Simulation summary

r2SCAN+SOC run on RbLaIn2I6 (R3) finished: V/N = 50.2 Å³ per atom